Calculated properties

| compound | system | theory | remark | relative electronic energy of the singlet (triplet = 0) [eV] |
|---|---|---|---|---|
| gaseous Ru(Me-amd)2 | name: bis(N,N'-dimethylacetamidinato)ruthenium | r2SCAN-D4//ωB97X-D3(BJ) | the singlet is spin-contaminated, so the true gap is probably about twice this | 0.27 |
| gaseous IrMeF2 | name: difluoro(methyl)iridium | B2GP-PLYP-D3(BJ)//ωB97X-D3(BJ) | the singlet is spin-contaminated, so the true gap is probably about twice this | 0.39 |
| gaseous TaH2⁻ | triplet, anion of: tantalum dihydride | PBE0-D3(BJ)//ωB97X-D3(BJ) | the singlet is spin-contaminated, so the true gap is probably about twice this; a ground state's spin is unsure | 0.34 |
| gaseous TiCpMe2⁻ | triplet, anion of: (cyclopentadienyl)dimethyltitanium | r2SCAN-D4//ωB97X-D3(BJ) | the singlet is spin-contaminated, so the true gap is probably about twice this | 0.23 |
| gaseous WCl2(NH2)⁻ | triplet, anion of: amidodichlorotungsten | PBE0-D3(BJ)//ωB97X-D3(BJ) | the singlet is spin-contaminated, so the true gap is probably about twice this; a ground state's spin is unsure | 0.34 |
| gaseous PtCl2 | name: platinum dichloride | PBE0-D3(BJ)//ωB97X-D3(BJ) | the singlet is spin-contaminated, so the true gap is probably about twice this | 0.26 |
| gaseous TaEtCl⁻ | triplet, anion of: chloro(ethyl)tantalum | PBE0-D3(BJ)//ωB97X-D3(BJ) | the singlet is spin-contaminated, so the true gap is probably about twice this; a ground state's spin is unsure | 0.09 |
| gaseous MoCl3(NCMe)2⁺ | triplet, cation of: bis(acetonitrile)trichloromolybdenum | B2GP-PLYP-D3(BJ)//ωB97X-D3(BJ) | the singlet is spin-contaminated, so the true gap is probably about twice this | 0.35 |